[r2SCAN] ZrVSn (I4/mmm, No. 139): states at Fermi level with spin-orbit coupling = 0.37 per eV per atom
[r2SCAN] La5InSn2 (I4/mcm, No. 140): states at Fermi level with spin-orbit coupling = 0.75 per eV per atom
[r2SCAN] Ca3Au9Ga2 (Pnnm, No. 58): states at Fermi level with spin-orbit coupling = 0.34 per eV per atom
[r2SCAN] U3NpOs2 (Cm): states at Fermi level with spin-orbit coupling = 1.35 per eV per atom
[r2SCAN] La2Re3B7 (Pcca, No. 54): states at Fermi level with spin-orbit coupling = 0.24 per eV per atom
[r2SCAN] PdPtAgIn (Pmmm): states at Fermi level with spin-orbit coupling = 0.22 per eV per atom
[r2SCAN] Ba3Pd2Au3 (Cmcm, No. 63): states at Fermi level with spin-orbit coupling = 0.31 per eV per atom
[r2SCAN] Er3Cu4Sn4 (C2/m, No. 12): states at Fermi level with spin-orbit coupling = 0.21 per eV per atom
[r2SCAN] PtAg6Au5 (C2/m): states at Fermi level with spin-orbit coupling = 0.27 per eV per atom
[r2SCAN] U2Pt2Sn (P42/mnm, No. 136): states at Fermi level with spin-orbit coupling = 0.93 per eV per atom
[r2SCAN] ScWMn4 (F-43m, No. 216): states at Fermi level with spin-orbit coupling = 0.92 per eV per atom, cohesive energy with spin-orbit coupling = 4.00 eV/atom
[r2SCAN] Cu3Mn3Te8 (R-3m, No. 166): states at Fermi level with spin-orbit coupling = 0.53 per eV per atom